Computed values

crystal & symmetry & system & functional & remark & result \\
\hline
F-43m InP(111)B/P-3m1 Ag₂BaS₂(0001) junction & - & - & r2SCAN+rVV10 with HSE06 band edges & - & valence band offset ΔE_v (positive if lower in Ag₂BaS₂) 0.871 eV; conduction band offset ΔE_c (positive if lower in Ag₂BaS₂) 0.267 eV \\
MoMg₃O₆ & R3 & - & DFT (r2SCAN) & - & magnetic moment per atom 0.00 μB/atom \\
Pa3Al & Pm-3m & - & DFT (r2SCAN) & - & volume per atom 23.1 Å³/atom \\
R-3m RbTbS₂(10-14)/P-3m1 CaMg₂As₂(10-11) & - & - & r2SCAN+rVV10 & - & work of interfacial separation 0.746 J/m^2; shortest film–substrate distance 2.45 Å; interface dipole (ID) -0.510 eV \\
Cmcm TaB(001)/P4₂/mbc SeO₂(100) interface & - & - & r2SCAN+rVV10 with HSE06 band edges & this method failed a lab check: a barrier's change between two metals on one substrate & n-SBH 2.18 eV; p-SBH 2.84 eV \\
F-43m ZnTe(110) on I4/mmm OsAl2(001), fit 2 & - & - & r2SCAN+rVV10 with HSE06 band edges & - & valence band offset ΔE_v (positive if lower in OsAl₂) -0.00884 eV; conduction band offset ΔE_c (positive if lower in OsAl₂) 0.991 eV \\
R-3m PtCoO₂(01-12)/I4₁/amd YPO₄(100) & - & - & r2SCAN+rVV10 & - & shortest film–substrate distance 1.92 Å; interface dipole (ID) -0.232 eV \\
I-4 Ni₃P(101)/P-31m CaSb₂O₆(11-20) & - & - & r2SCAN+rVV10 & - & shortest film–substrate distance 1.57 Å; interface dipole (ID) -0.871 eV \\
F-43m ZnTe(100)/I-42m Cu₂CdSiTe₄(001) junction & - & - & r2SCAN+rVV10 with HSE06 band edges & - & valence band offset ΔE_v (positive if lower in Cu₂CdSiTe₄) 0.335 eV; conduction band offset ΔE_c (positive if lower in Cu₂CdSiTe₄) 1.23 eV \\
Fe₄YSi₂ & Pnnm & non-spin-polarized & DFT (r2SCAN) & - & E_f -0.10 eV/atom \\
RuW on top of a-Al₂O₃ & - & - & DFT (r2SCAN) & a learned potential made the glass; this method failed a lab check: effective work function on HfO₂ & effective workfunction Φ_eff 4.30 eV \\
Al₂Cu₄Y & I4/mmm & partner: Al(001), face: (1 1 0) & DFT (r2SCAN) & - & r²SCAN adhesion energy per unit area on aluminum (001) 2.35 J/m^2; wetting ratio with the aluminum (001) surface calculated using the r²SCAN meta-GGA 1.093 \\